First-principles data

Crystal  Space group  Case  Theory  Remark  Result  measured
HgZnGe2Bi4  I-4  -  r2SCAN  without LO-TO splitting  highest Γ-point phonon frequency 186 cm-1  -
Sn2TiSe6  C2/m  -  LDA  without LO-TO splitting  highest Γ-point phonon frequency 271 cm-1  -
SnCuY  P63mc  at the lattice parameters of YAuSn  HISS+SOC  -  computed electronic band gap 0.0 eV  -
ordered Nb2.5Ta0.5Ir  P-4m2  -  SevenNet-l3i5 (machine-learned potential)  -  ΔH_f -0.4 eV atom⁻¹  -
AlGa3NAs3  Amm2  -  PET-MAD-S 1.6 (machine-learned potential)  -  lowest optical phonon frequency at Γ (imaginary shown as negative) 38.78 cm-1  -
RuW3  Fm-3m  -  LDA  -  average DOS within approximately ±0.2 eV of the Fermi level 1.030 states/eV per atom; Fermi velocity averaged over the Fermi surface 4.204 10⁵ m/s  -
L12 Fe3Ge  -  uniaxial [111] strain of -1%  r2SCAN  -  net magnetic moment μ 2.0 μ_B/atom  unstrained Fe3Ge (cubic, Pm-3m): saturation moment per atom 1.65 μB
Cd6S5Se  P31m  -  r2SCAN  -  reciprocal of the direction-averaged inverse hole effective mass 0.396 m_0  -
KGaC2O6  R-3  -  r2SCAN  -  m_e* 1.01 m_0  -
NbB4  P63/mmc  -  PET-OMAD-S (machine-learned potential)  -  Voigt–Reuss–Hill shear modulus 145.7 GPa; VRH Young's modulus 361.1 GPa; c11 379.9 GPa; c12 129.7 GPa; c13 94.91 GPa; c33 746.1 GPa  -
AlPS2Se2  P1  -  r2SCAN  -  m_e* 0.76 m_0  -
SnScIO6  P312  -  BLYP  doubtful  average ε_∞ 5.301; n_avg (long-wavelength limit, mean over directions) 2.302  -
TlPdMg4  I422  -  HSE06  -  ΔH_f -0.3 eV atom⁻¹  -
PdCo3GeSi3  R3  -  r2SCAN  -  computed electronic band gap 0.0 eV  -
Zn4HgSe2Te3  R3m  uniaxial [11-20] strain of +2.4%  r2SCAN+D4  -  cell volume per atom 27 Å³ per atom  -
SrNaP  R-3m  -  PBEsol  -  lowest optical phonon frequency at Γ (imaginary shown as negative) 79.85 cm-1; mean phonon thermal conductivity κ_ph at a temperature of 300 K 2.522 W/mK; 300 K lattice thermal conductivity (LTC) transverse to the c axis 2.768 W/mK; lattice thermal conductivity parallel to c (300 K) 2.031 W/mK; orientation-averaged phonon thermal conductivity at 300 K for isotopically pure material 2.525 W/mK  -
YCaKF6  P-6  -  PBEsol  without LO-TO splitting  highest Γ-point phonon frequency 418 cm-1  -
KTaAs2  I-42d  +1.6% biaxial strain in the (001) plane, other dimensions held  DD-r2SCANH  -  computed lowest direct bandgap 1.141 eV  -
InCuZnMgS4  I-4  applied [001]–[110] shear of +4.5%  PBEsol  -  ΔE vs. the undeformed cell 4.814 meV/atom; shear component of the stress tensor 1.650 GPa  -
CoZr2Si2  C2/m  +1.6% axial strain along [010] at fixed cross-section  optB86b-vdW  -  average DOS within approximately ±0.2 eV of the Fermi level 0.727 states/eV per atom  -
Al2NP  Cm  -  PET-OMAD-S (machine-learned potential)  -  elastic-constant Debye temperature T_D 645.2 K  -
HfNi2Ge2  I4/mmm  -  HSE06  without LO-TO splitting  highest Γ-point phonon frequency 311 cm-1  -
Pt3Mg3Ge  R-3m  -  optB86b-vdW  -  cell volume per atom 17 Å³ per atom  -
PtLaAsO  P4/nmm  -  vdW-DF-C09  doubtful: it includes the strain energy of another functional's geometry  ΔH_f -1.9 eV atom⁻¹  -